DFT results

- an intermediate of the gas-phase oxidative addition W(CO)5 + GeH4 → WH(GeH3)(CO)5, singlet, with both the old and the new bonds: ωB97X-D3(BJ) ΔS(298 K, 1 bar) relative to separated reactants -133.9 J/(mol K), Hirshfeld charge of the first reactant fragment -0.06 e
- ordered In0.25Al0.75P (P-43m), point defect W_i, ordered alloy, under the most favorable growth conditions for the defect, Δμ_W = -0.09 eV relative to the elemental phase: r2SCAN with HSE06 band edges (remark: a lower state may be missing; not checked against measurements) formation energy in the +2 charge state with the Fermi level at the valence band maximum 2.47 eV, formation energy in the +1 charge state with the Fermi level at the valence band maximum 3.25 eV, formation energy in the 0 charge state with the Fermi level at the valence band maximum 4.57 eV, formation energy in the -2 charge state with the Fermi level at the valence band maximum 10.34 eV, energy of defect formation with the Fermi level at the gap centre 4.45 eV
- W(110)/monoclinic HfO2(010)/W(110) with an excess of 5.6 O atoms nm⁻², Hf atom (bonded to 8 O at 2.01 to 2.36 Å; bonded to the added O; 3.1 Å into the monoclinic HfO2(010) from the electrode's outer plane) at interstitial O (1.3 Å outside the electrode's outer plane) in a stack: r2SCAN (remark: one small model of the interface) Hf Bader charge (ground state) 2.74 e, increase in electron population on the core-hole atom from states within about 1 eV of the Fermi energy 0.37
- WC (P-6m2), WC-type structure, in shear on (11-22) along [11-2-3], other stresses relaxed: PBEsol Cauchy shear stress at 21% shear strain 51.8 GPa, Cauchy shear stress at 24.5% shear strain 55.9 GPa, Cauchy shear stress at 28% shear strain 58.0 GPa, Cauchy shear stress at 31.5% shear strain 57.5 GPa, Cauchy shear stress at 35% shear strain 49.4 GPa
- Ru2Al3 (I4/mmm), random distribution of interstitial nitrogen, defect-to-lattice-site ratio 6.0:100, frozen ions, orientationally averaged: LDA + Kubo-Greenwood on PBEsol geometries (remark: not checked against measurements; over 15% unsure, as the sampled cells differ; the true value may be far higher, owing to localization) electrical resistivity in the T → 0 limit 310 μΩ-cm, concentration-normalised residual resistivity of the defects 52 μΩ cm per % of sites
- amorphous Ga-Zn mixed oxide with a molar Ga-to-Zn ratio of 1:2, Zn atom (bonded to 4 O; 3.95 Å from the defect) at an O vacancy (charge 0; the missing O was bonded to 3 Ga; nearest metals Ga at 1.4 Å, Ga at 1.7 Å, Ga at 2.4 Å, Zn at 3.4 Å and Zn at 3.7 Å): r2SCAN (remark: such values missed their lab check; a learned potential made the glass; includes a lasting rearrangement of the glass) C_Q(⁶⁷Zn) 31.3 MHz, quadrupolar asymmetry 0.24
- unsupported (101) nanosheet comprising 8 cationic layers of orthorhombic Pca21-Hf0.5Zr0.5O2, [001] polar axis, layer-by-layer Hf/Zr ordering, peroxide-type O adsorption on both faces (1 added O per face per 37 Å²): r2SCAN+rVV10 (remark: not checked against measurements; it may have no barrier to the lower form; only metastable) ⟨M–O⟩ bond length of 3-coordinated O at the positive polar (P⁺) termination 2.13 Å, average q_Bader of O bound to 3 cations (P+ face) -1.31 e, mean bond length of peroxide O bound to 2 cations (at the polarization's positive face) 2.23 Å, mean Bader charge of peroxide O bound to 2 cations (at the polarization's positive face) -0.69 e
- bare Al(111), ordered monolayer of the sulfonic acid C18H38O3S (R-SO3H → RSO3* + ½ H2, R = octadecyl), 3.63 molecules per nm², 1 per cell: rev-vdW-DF2 (remark: this kind of calculation missed its lab check; such tilts were far too large) off-normal tilt of the molecular chains 48 deg
- ferroelectric orthorhombic hafnium oxide, Ti_Hf–V_O complex, charge +1, spin 1/2, on the O site with 4 Hf at a mean 2.18 Å, about C1 symmetry, nucleus: Hf with 7 O at 2.09 to 2.24 Å, 3.69 Å from the atom with the most spin: DD-PBE0 on HSE06 geometries (remark: the electron may be partly the host's own) spin density integrated over the atom's Voronoi cell 0.003 electrons
- Si0.5Ge0.5(100), with OH on each dimer's Si and H on its Ge, on alternate sides of the row, etch step (*Ge)(*GeH)(*Si)Si(OH) + HF(g) + HF(g) → (*Ge)(*Si)SiF(OH) + *GeH2 + HF(g) (HF breaking the Si-Ge dimer bond, with a second HF as the proton's relay), at the Si that starts bonded to O at 1.66, Si at 2.36, Ge at 2.40 and Ge at 2.46 Å, whose 2.46 Å bond breaks, 1.22 nm² cell: transition-state theory on r2SCAN+rVV10 (remark: this method missed its lab check on barriers; a higher saddle may lie on the way; one random arrangement of the alloy) log₁₀[k(25 °C)/s⁻¹] for reaction from the adsorbed complex -11.2, log₁₀[k(250 °C)/s⁻¹] for reaction from the adsorbed complex -0.9, log₁₀[k(600 °C)/s⁻¹] for reaction from the adsorbed complex 4.6
- bare AlN(10-10), reaction Ti(NMe2)4 → Ti(NMe2)3* + NMe2* (dissociative adsorption), 0.93 nm² cell: HSE06-D3(BJ)//r2SCAN+rVV10 (remark: r2SCAN+rVV10 missed its lab check on barriers; a lower path may exist; crowded by its periodic images) activation energy from the adsorbed state 1.11 eV, apparent activation energy (TS relative to the separated reactants) -4.00 eV, reverse activation energy 1.32 eV
- surface reaction CHCCHCHCHCCH_ads → CHCCHCHCHCC_ads + H_ads on single-crystal Rh(100): RPBE//rev-vdW-DF2 reaction barrier measured from the adsorbed reactant 0.94 eV
- α-cristobalite SiO2(101) with a single-silanol surface concentration of 4.9 × 10¹⁴ cm⁻², reaction O-Nb(OEt)4* + H2O → O-Nb(OH)(OEt)3* + EtOH (co-reactant's ligand exchange; following O-H* + Nb(OEt)5 → O-Nb(OEt)4* + EtOH; the grafted Nb is bonded to one O and one OH of the surface), lateral cell size 1.63 nm²: HSE06-D3(BJ)//r2SCAN+rVV10 with a ωB97M-V cluster correction (remark: r2SCAN+rVV10 missed its lab check on barriers) activation energy from the adsorbed state 0.31 eV, ΔE‡ relative to separated reactants -0.48 eV, reverse barrier height measured from the adsorbed product state 0.30 eV
- interstitial oxygen in low-density amorphous InGaZnO4 (5.53 g/cm³), at a site where it rests at charge 0 as a peroxide ion, with O bonded to Zn at 2.00 Å, In at 2.16 Å, and O bonded to Zn at 2.06 Å, Zn at 2.11 Å, In at 2.28 Å: HSE06 (remark: a learned potential made the glass; not checked against measurements, and a related check on crystals missed; a single hole may be bound too weakly; one site in one model) (0/-1) level's depth below the conduction band minimum 0.50 eV, (0/-1) level relative to the valence band maximum 2.07 eV
- W(C6H6)2* → W(C6H6)* + C6H6* on W(110): rev-vdW-DF2 (remark: this method missed its lab check; the path may rise further; only an estimate, as no saddle converged) reaction barrier measured from the adsorbed reactant 0.91 eV, ETS relative to the gas-phase reactant -0.98 eV
- activated complex in the gas-phase protolytic reaction between Si(OCH3)3(OH) and H2O that yields Si(OCH3)2(OH)2 and CH3OH, singlet PES: ωB97X-D3(BJ) length of the forming H–O bond 1.13 Å, Mayer's bond order for the nascent hydrogen-oxygen bond 0.56